{"formula": "RbKBi2F8", "sg": "C2/m, monoclinic", "xc": "DFT-PBEsol", "εs": 34.6}